{"compound": "AgNiRuF6", "space_group": "P-31c", "method": "r2SCAN+U", "magnetisation μ0M [T]": 0.28}
{"compound": "BaEuCu2P2", "space_group": "P-3m1", "method": "r²SCAN", "magnetisation μ0M [T]": 0.64, "spin polarization at the Fermi level [%]": 67}
{"compound": "Mn5SnBr12", "space_group": "C2/m", "method": "r2SCAN+U+rVV10", "magnetisation μ0M [T]": 0.12}
{"compound": "CoNi6Pt5", "space_group": "Immm", "method": "r²SCAN", "magnetisation μ0M [T]": 0.68, "spin polarization at the Fermi level [%]": -68}
{"compound": "Ba2AgTeO6", "space_group": "Fm-3m", "method": "r²SCAN", "magnetisation μ0M [T]": 0.021, "spin polarization at the Fermi level [%]": -11}
{"compound": "CrNbVO6", "space_group": "P4_2nm", "method": "r2SCAN+U", "magnetisation μ0M [T]": 0.49}
{"compound": "Sr2AgCl6", "space_group": "P2_1/c", "method": "r2SCAN+rVV10", "magnetisation μ0M [T]": 0.051}
{"compound": "Y4MgRh", "space_group": "F-43m", "method": "r²SCAN", "magnetisation μ0M [T]": 0.041, "spin polarization at the Fermi level [%]": 16}
{"compound": "CaNiF4", "space_group": "C2/c", "method": "r2SCAN+U", "magnetisation μ0M [T]": 0.31}
{"compound": "Ba4BiP2", "space_group": "I-42d", "method": "r2SCAN+rVV10", "magnetisation μ0M [T]": 0.025, "spin polarization at the Fermi level [%]": -34}
{"compound": "FeCoPd3", "space_group": "P2_1/m", "method": "r²SCAN", "magnetisation μ0M [T]": 1.05, "spin polarization at the Fermi level [%]": -55}
{"compound": "HgVSbCl6", "space_group": "P312", "method": "r2SCAN+U+rVV10", "magnetisation μ0M [T]": 0.078}
{"compound": "Sc3Co2Cu", "space_group": "P4/mmm", "method": "r²SCAN", "magnetisation μ0M [T]": 0.13, "spin polarization at the Fermi level [%]": 9}
{"compound": "GdMo16O44", "space_group": "P1", "method": "r2SCAN+U", "magnetisation μ0M [T]": 0.098}
{"compound": "Hf3Co2Cu", "space_group": "P4/mmm", "method": "r²SCAN", "magnetisation μ0M [T]": 0.17, "spin polarization at the Fermi level [%]": 30}
{"compound": "CsCaNpBr6", "space_group": "P-31c", "method": "r2SCAN+U", "magnetisation μ0M [T]": 0.12}
{"compound": "Ra2EuRhO6", "space_group": "Fm-3m", "method": "r²SCAN", "magnetisation μ0M [T]": 0.30, "spin polarization at the Fermi level [%]": 100}
{"compound": "Sr8NiPd2", "space_group": "C2/m", "method": "r2SCAN+rVV10", "magnetisation μ0M [T]": 0.010, "spin polarization at the Fermi level [%]": 2}
{"compound": "HfV3O9", "space_group": "Cc", "method": "r2SCAN+U", "magnetisation μ0M [T]": 0.053}
{"compound": "CsBePuSe3", "space_group": "P21/m", "method": "r2SCAN+rVV10", "magnetisation μ0M [T]": 0.32}
{"compound": "PaCl4", "space_group": "I41/a", "method": "r2SCAN+rVV10", "magnetisation μ0M [T]": 0.091}
{"compound": "YCoP", "space_group": "I4_1md", "method": "r²SCAN", "magnetisation μ0M [T]": 0.16, "spin polarization at the Fermi level [%]": -32}
{"compound": "AcAmN2", "space_group": "R-3m", "method": "r²SCAN", "magnetisation μ0M [T]": 0.96, "spin polarization at the Fermi level [%]": 90}
{"compound": "C26H24Cl2CoN8O10S2", "space_group": "P-1", "method": "r2SCAN+rVV10", "magnetisation μ0M [T]": 0.047}